Ba4SnSb4 (space group P42/nmc), for T = 300 K; r2SCAN+rVV10; phonon frequency below which 50% of the heat is carried 26 cm-1; phonon frequency below which 90% of the heat is carried 68 cm-1
LiVO2 (space group C2/m), at 600 K; r2SCAN+U; phonon frequency below which 50% of the heat is carried 157 cm-1; phonon frequency below which 90% of the heat is carried 440 cm-1
BiSe2 (space group C2/m), for T = 300 K; r2SCAN+rVV10; phonon frequency below which 50% of the heat is carried 28 cm-1; phonon frequency below which 90% of the heat is carried 88 cm-1
murdochite-type Ni6MnO8 (space group Fm-3m), at 300 K; r2SCAN+U; phonon frequency below which 50% of the heat is carried 65 cm-1; phonon frequency below which 90% of the heat is carried 179 cm-1
Zr3Ni4Bi4 (space group I-42m), for T = 300 K; r2SCAN; phonon frequency below which 50% of the heat is carried 40 cm-1; phonon frequency below which 90% of the heat is carried 101 cm-1
FeSeS (space group P21/c), for T = 300 K; r2SCAN; phonon frequency below which 50% of the heat is carried 107 cm-1; phonon frequency below which 90% of the heat is carried 213 cm-1
InO (space group I4/mmm), at 600 K; r2SCAN; phonon frequency below which 50% of the heat is carried 53 cm-1; phonon frequency below which 90% of the heat is carried 181 cm-1
Nd3UO6Cl3 (space group P63/m), for T = 600 K; r2SCAN; phonon frequency below which 50% of the heat is carried 47 cm-1; phonon frequency below which 90% of the heat is carried 441 cm-1
GaMoF6 (space group R-3), for T = 600 K; r2SCAN+U; phonon frequency below which 50% of the heat is carried 64 cm-1; phonon frequency below which 90% of the heat is carried 174 cm-1
Gd5As2O10I (space group C2/m), for T = 300 K; r2SCAN; phonon frequency below which 50% of the heat is carried 49 cm-1; phonon frequency below which 90% of the heat is carried 319 cm-1
Ba4CaCu3O9 (space group Pm-3n), for T = 300 K; r2SCAN; phonon frequency below which 50% of the heat is carried 59 cm-1; phonon frequency below which 90% of the heat is carried 282 cm-1
YAsS3 (space group Ama2), for T = 300 K; r2SCAN+rVV10; phonon frequency below which 50% of the heat is carried 36 cm-1; phonon frequency below which 90% of the heat is carried 141 cm-1
Ca4Hf4O11 (space group Pm), at 300 K; r2SCAN; phonon frequency below which 50% of the heat is carried 56 cm-1; phonon frequency below which 90% of the heat is carried 235 cm-1
MgAlO(PO4) (space group P21/c), for T = 600 K; r2SCAN; phonon frequency below which 50% of the heat is carried 73 cm-1; phonon frequency below which 90% of the heat is carried 226 cm-1
Cu2PdO4 (space group P-1), for T = 600 K; r2SCAN; phonon frequency below which 50% of the heat is carried 80 cm-1; phonon frequency below which 90% of the heat is carried 204 cm-1
Ba3Te2S (space group P-3m1), at 600 K; r2SCAN+rVV10; phonon frequency below which 50% of the heat is carried 44 cm-1; phonon frequency below which 90% of the heat is carried 81 cm-1
NaIO2F2 (space group Cmcm), for T = 300 K; r2SCAN; phonon frequency below which 50% of the heat is carried 47 cm-1; phonon frequency below which 90% of the heat is carried 237 cm-1
beta-MoGe2 (space group I4/mmm), at 300 K; r2SCAN; phonon frequency below which 50% of the heat is carried 143 cm-1; phonon frequency below which 90% of the heat is carried 205 cm-1
MgInSb (space group Pnma), for T = 300 K; r2SCAN+rVV10; phonon frequency below which 50% of the heat is carried 24 cm-1; phonon frequency below which 90% of the heat is carried 105 cm-1
NaSmS2 (space group R-3m), for T = 300 K; r2SCAN; phonon frequency below which 50% of the heat is carried 67 cm-1; phonon frequency below which 90% of the heat is carried 126 cm-1
ScAsO3 (space group C2/c), at 300 K; r2SCAN; phonon frequency below which 50% of the heat is carried 57 cm-1; phonon frequency below which 90% of the heat is carried 151 cm-1
UO3 (space group P212121), at 300 K; r2SCAN; phonon frequency below which 50% of the heat is carried 51 cm-1; phonon frequency below which 90% of the heat is carried 266 cm-1
CaZn7O8 (space group P3m1), for T = 300 K; r2SCAN; phonon frequency below which 50% of the heat is carried 64 cm-1; phonon frequency below which 90% of the heat is carried 154 cm-1
ZnAl2Te4 (space group I-4), for T = 300 K; r2SCAN+rVV10; phonon frequency below which 50% of the heat is carried 35 cm-1; phonon frequency below which 90% of the heat is carried 75 cm-1